Simulation summary

1. Cs2LiAl3F12 (space group R-3m): r²SCAN lattice thermal conductivity along the most conductive direction at 300 K (BTE, r2SCAN) 2.39 W/(m K)
2. corundum-type Mg4Ta2O9: r²SCAN+rVV10 lattice thermal conductivity along the most conductive direction at 300 K (BTE, r2SCAN) 9.19 W/(m K)
3. MgAl2GeN4 (space group I-42m): r²SCAN lattice thermal conductivity along the most conductive direction at 300 K (BTE, r2SCAN) 93.52 W/(m K)
4. orthorhombic GdMgGaO4 (gadolinium magnesium gallium oxide) (space group Pnma), temperature: 300: r²SCAN (remark: without scattering by spins) lattice thermal conductivity along the most conductive direction at 300 K (BTE, r2SCAN) 6.72 W/(m K), average lattice thermal conductivity κL at 300 K without isotope scattering (Boltzmann transport equation, r2SCAN) 4.75 W/(m K), phononic thermal conductivity κph parallel to the crystallographic a axis at 300 K from the BTE at the r2SCAN level 4.14 W/(m K), b-axis lattice thermal conductivity at 300 K from the Boltzmann transport equation with r2SCAN 6.72 W/(m K), lattice thermal conductivity κL in the c direction at 300 K from the phonon BTE with the r2SCAN functional 3.25 W/(m K)
5. rhombohedral K4BeAs2 (potassium beryllium arsenide) (space group R-3m): r²SCAN+rVV10 lattice thermal conductivity along the most conductive direction at 300 K (BTE, r2SCAN) 1.48 W/(m K)
6. tetragonal ZnBe3Se4 (zinc beryllium selenide) (space group I-42m), temperature: 300: r²SCAN lattice thermal conductivity along the most conductive direction at 300 K (BTE, r2SCAN) 26.09 W/(m K), average lattice thermal conductivity κL at 300 K without isotope scattering (Boltzmann transport equation, r2SCAN) 29.59 W/(m K), r2SCAN BTE 4ph share of heat-carrying phonon scattering at T = 300 K 6.0 %, phonon mean-free-path at a normalised accumulated thermal conductivity of 0.5 at 300 K (Peierls–Boltzmann equation, r²SCAN) 188.1 nm, phononic thermal conductivity κph parallel to the crystallographic a axis at 300 K from the BTE at the r2SCAN level 26.09 W/(m K), b-axis lattice thermal conductivity at 300 K from the Boltzmann transport equation with r2SCAN 26.09 W/(m K)
7. cubic Zr3GeO8 (space group P-43m): r²SCAN lattice thermal conductivity along the most conductive direction at 300 K (BTE, r2SCAN) 7.65 W/(m K)
8. rhombohedral RhTe6I3 (space group R-3c): r²SCAN+rVV10 lattice thermal conductivity along the most conductive direction at 300 K (BTE, r2SCAN) 1.79 W/(m K)
9. rhombohedral BaCa2(AsO4)2 (space group R-3): r²SCAN lattice thermal conductivity along the most conductive direction at 300 K (BTE, r2SCAN) 2.22 W/(m K)
10. orthorhombic CuNiSbS3 (space group P212121): r²SCAN lattice thermal conductivity along the most conductive direction at 300 K (BTE, r2SCAN) 3.85 W/(m K)
11. orthorhombic strontium tellurate (space group Pbcn): r²SCAN lattice thermal conductivity along the most conductive direction at 300 K (BTE, r2SCAN) 3.95 W/(m K)
12. orthorhombic GeSiO4 (space group C2221), temperature: 300, grain: 20: r²SCAN lattice thermal conductivity along the most conductive direction at 300 K (BTE, r2SCAN) 7.12 W/(m K), average lattice thermal conductivity κL at 300 K without isotope scattering (Boltzmann transport equation, r2SCAN) 5.21 W/(m K), r2SCAN BTE 4ph share of heat-carrying phonon scattering at T = 300 K 45.0 %, phonon mean-free-path at a normalised accumulated thermal conductivity of 0.5 at 300 K (Peierls–Boltzmann equation, r²SCAN) 10.4 nm, phononic thermal conductivity κph parallel to the crystallographic a axis at 300 K from the BTE at the r2SCAN level 3.77 W/(m K), b-axis lattice thermal conductivity at 300 K from the Boltzmann transport equation with r2SCAN 4.66 W/(m K)
13. hexagonal SrAs2O6 (space group P63/mcm): r²SCAN lattice thermal conductivity along the most conductive direction at 300 K (BTE, r2SCAN) 18.85 W/(m K)
14. CdGeN2 (space group Pna21): r²SCAN lattice thermal conductivity along the most conductive direction at 300 K (BTE, r2SCAN) 27.40 W/(m K)
15. rhombohedral Te4O9 (space group R-3): r²SCAN+rVV10 lattice thermal conductivity along the most conductive direction at 300 K (BTE, r2SCAN) 3.43 W/(m K)
16. chalcopyrite magnesium silicon phosphide: r²SCAN lattice thermal conductivity along the most conductive direction at 300 K (BTE, r2SCAN) 26.63 W/(m K)
17. trigonal Al2WO6 (aluminum tungsten oxide) (space group P-31m): r²SCAN lattice thermal conductivity along the most conductive direction at 300 K (BTE, r2SCAN) 25.79 W/(m K)
18. ottemannite tin sesquisulfide: r²SCAN+rVV10 lattice thermal conductivity along the most conductive direction at 300 K (BTE, r2SCAN) 4.51 W/(m K)
19. double perovskite Ba2InSbO6: r²SCAN lattice thermal conductivity along the most conductive direction at 300 K (BTE, r2SCAN) 5.17 W/(m K)
20. tetragonal silver gallium telluride (space group I-42d), temperature: 300: r²SCAN lattice thermal conductivity along the most conductive direction at 300 K (BTE, r2SCAN) 1.73 W/(m K), average lattice thermal conductivity κL at 300 K without isotope scattering (Boltzmann transport equation, r2SCAN) 1.73 W/(m K), r2SCAN BTE 4ph share of heat-carrying phonon scattering at T = 300 K 24.0 %, phonon mean-free-path at a normalised accumulated thermal conductivity of 0.5 at 300 K (Peierls–Boltzmann equation, r²SCAN) 72.9 nm, phononic thermal conductivity κph parallel to the crystallographic a axis at 300 K from the BTE at the r2SCAN level 1.73 W/(m K), b-axis lattice thermal conductivity at 300 K from the Boltzmann transport equation with r2SCAN 1.73 W/(m K) [measured: thermal conductivity = 1 W/(m K) (chalcopyrite, 300 K)]
21. orthorhombic MnV2O5 (manganese vanadium oxide) (space group Cmcm), temperature: 300: r²SCAN (remark: without scattering by spins) lattice thermal conductivity along the most conductive direction at 300 K (BTE, r2SCAN) 4.87 W/(m K), average lattice thermal conductivity κL at 300 K without isotope scattering (Boltzmann transport equation, r2SCAN) 3.89 W/(m K), phononic thermal conductivity κph parallel to the crystallographic a axis at 300 K from the BTE at the r2SCAN level 4.87 W/(m K), b-axis lattice thermal conductivity at 300 K from the Boltzmann transport equation with r2SCAN 2.88 W/(m K), lattice thermal conductivity κL in the c direction at 300 K from the phonon BTE with the r2SCAN functional 3.91 W/(m K)
22. orthorhombic PbTi2O6 (lead titanium oxide) (space group Pbcn), temperature: 300: r²SCAN lattice thermal conductivity along the most conductive direction at 300 K (BTE, r2SCAN) 4.54 W/(m K), average lattice thermal conductivity κL at 300 K without isotope scattering (Boltzmann transport equation, r2SCAN) 4.00 W/(m K), r2SCAN BTE 4ph share of heat-carrying phonon scattering at T = 300 K 5.4 %, phonon mean-free-path at a normalised accumulated thermal conductivity of 0.5 at 300 K (Peierls–Boltzmann equation, r²SCAN) 37.4 nm, phononic thermal conductivity κph parallel to the crystallographic a axis at 300 K from the BTE at the r2SCAN level 4.26 W/(m K), b-axis lattice thermal conductivity at 300 K from the Boltzmann transport equation with r2SCAN 3.09 W/(m K)
23. zinc-blende CdTe (space group F-43m): r²SCAN+rVV10 lattice thermal conductivity along the most conductive direction at 300 K (BTE, r2SCAN) 5.39 W/(m K)
24. orthorhombic SrGaH5 (strontium gallium hydride) (space group Pnma): r²SCAN lattice thermal conductivity along the most conductive direction at 300 K (BTE, r2SCAN) 2.58 W/(m K)